DFT results

K$_{2}$SrCeSe$_{4}$ [P2/m] was studied in r2SCAN+rVV10, where its Bader partial charge averaged over K sites equals 0.80 e, its Bader partial charge averaged over Sr sites equals 1.49 e, its Bader partial charge averaged over Ce sites equals 1.88 e and its Bader partial charge averaged over Se sites equals -1.24 e.
Cs2PbCe2Se6 [C2/m] was studied in r2SCAN+rVV10, where its Bader partial charge averaged over Cs sites equals 0.80 e, its Bader partial charge averaged over Pb sites equals 0.95 e, its Bader partial charge averaged over Ce sites equals 1.85 e and its Bader partial charge averaged over Se sites equals -1.04 e.
Within DFT (r2SCAN), Hf$_{2}$PdCu$_{3}$ [P4mm] is found to have a Bader partial charge averaged over Hf sites of 1.58 e, a Bader partial charge averaged over Pd sites of -1.12 e and a Bader partial charge averaged over Cu sites of -0.68 e.
Within r2SCAN+rVV10, KLiScBr$_{5}$ [C2/c] is found to have a Bader partial charge averaged over K sites of 0.87 e, a Bader partial charge averaged over Li sites of 0.90 e, a Bader partial charge averaged over Sc sites of 1.94 e and a Bader partial charge averaged over Br sites of -0.74 e.
Within DFT (r2SCAN), Ba3Pd4Ga4 [I-43m] is found to have a Bader partial charge averaged over Ba sites of 1.20 e, a Bader partial charge averaged over Pd sites of -0.83 e and a Bader partial charge averaged over Ga sites of -0.07 e.
Within DFT (r2SCAN), Ag$_{2}$Au$_{8}$Al [C2/m] is found to have a Bader partial charge averaged over Ag sites of 0.25 e, a Bader partial charge averaged over Au sites of -0.28 e and a Bader partial charge averaged over Al sites of 1.77 e.
Within DFT (r2SCAN), Zr$_{3}$PtGa$_{3}$ [C2/m] is found to have a Bader partial charge averaged over Zr sites of 1.48 e, a Bader partial charge averaged over Pt sites of -1.77 e and a Bader partial charge averaged over Ga sites of -0.89 e.
Within DFT (r2SCAN), Y6SbO12 [R-3] is found to have a Bader partial charge averaged over Y sites of 2.24 e, a Bader partial charge averaged over Sb sites of 3.04 e and a Bader partial charge averaged over O sites of -1.37 e.
Within r2SCAN+rVV10, C$_{12}$H$_{13}$N$_{5}$O$_{2}$ [P$\bar{1}$] is found to have a Bader partial charge averaged over C sites of 0.45 e, a Bader partial charge averaged over H sites of 0.15 e, a Bader partial charge averaged over O sites of -0.88 e and a Bader partial charge averaged over N sites of -1.13 e.
UPb3 [Pm-3m] was studied in DFT (r2SCAN), where its Bader partial charge averaged over U sites equals 1.33 e and its Bader partial charge averaged over Pb sites equals -0.44 e.
La$_{6}$Mg$_{2}$N [Fm$\bar{3}$m] was studied in DFT (r2SCAN), where its Bader partial charge averaged over La sites equals 0.59 e, its Bader partial charge averaged over Mg sites equals -0.75 e and its Bader partial charge averaged over N sites equals -1.85 e.
Within DFT (r2SCAN), AlW4S8 [F-43m] is found to have a Bader partial charge averaged over Al sites of 2.33 e, a Bader partial charge averaged over W sites of 1.38 e and a Bader partial charge averaged over S sites of -0.98 e.